Simulation summary

PET-OMat-S+D3(BJ) (machine-learned potential) run on trigonal Ga₂AlP₂As (P3m1), neutral Gaᵢ defect, 24-atom simulation cell, with respect to the elemental phases finished: formation enthalpy = 2.9 eV